First-principles data

Formula & Symmetry & System & Method & Ionization energy [eV] \\
\hline
Pt2MnSe6 & #12 & (20-1) surface & r2SCAN meta-GGA & 5.68 \\
GePSe & #52 & (001) surface & r2SCAN+rVV10 & 5.92 \\
BiInS2 & R-3m & (0001) surface & r2SCAN+rVV10 & 4.63 \\
ordered CdTe0.5Se0.5 & #160 & (11-20) surface & r2SCAN+rVV10 & 5.65 \\
PdGeS & #29 & (010) surface & r2SCAN meta-GGA & 5.79 \\
orthorhombic ZnSiN2 & Pna21 & (110) surface & r2SCAN+rVV10 & 5.07 \\
Sn3Li4O8 & #166 & (11-20) surface & r2SCAN meta-GGA & 6.18 \\
GaCa2GeN & #11 & (001) surface & r2SCAN meta-GGA & 2.49 \\
PdTeBr2 & #2 & (001) surface & r2SCAN+rVV10 & 6.53 \\
ZrCuSiAs-type ZnLaAsO & - & (102) surface & r2SCAN meta-GGA & 3.74 \\
GaInTe3 & #9 & (010) surface & GGA-PBEsol & 4.95 \\
roterbärite (PdCuBiSe3) & - & (001) surface & r2SCAN meta-GGA & 5.22 \\